hydroxylated monoclinic HfO2(-111), with 2.3 terminal OH, 2.3 bridging OH and 2.3 H2O per nm², band of the O-H stretch of hydrogen-bonded OH2 bonded to Hf (3 modes per cell), 1.3 nm² cell; rev-vdW-DF2 (remark: not checked against measurements); infrared intensity (per cell, field normal to the surface): 15 km/mol
reaction Mo((CH3)3CNH)(NH)* → Mo((CH3)3CNH)N* + H* on Mo/N-terminated β-Mo2N(001); RPBE//rev-vdW-DF2; activation barrier from the adsorbed reactant: 1.17 eV
GaN(10-10), with one NH2 on each top Ga and one H on each top N, reaction N-H* + Hf(NMe2)4 → N-Hf(NMe2)3* + HNMe2 (first ligand exchange), 0.99 nm² cell; ωB97M-V//r²SCAN+rVV10 (remark: not checked against measurements); adsorption energy before reaction (negative if bound): -1.29 eV; reaction energy (from the separated reactants to the separated products): -0.96 eV; reaction energy (from the separated reactants to the separated products, at the best site found): -1.04 eV; reaction energy (from the separated reactants to the adsorbed products, before desorption): -1.32 eV; desorption energy of the gaseous product: 0.36 eV
TS for the gas-phase reaction of Si(CH₃)₃(OCH₃) with Si(OH)(OSiH₃)₃ to give Si(OH)(CH₃)₃ and Si(OCH₃)(OSiH₃)₃, singlet path; second reactant: a molecular model of a lone silanol; surface modeled: silica; ωB97X-D3(BJ); Si-O distance (shorter breaking bond): 1.73 Å; Si-O Mayer bond order (shorter breaking bond): 0.85; Si-O distance (longer breaking bond): 1.91 Å; Si-O Mayer bond order (longer breaking bond): 0.57; Si-O distance (shorter forming bond): 1.85 Å; Si-O Mayer bond order (shorter forming bond): 0.66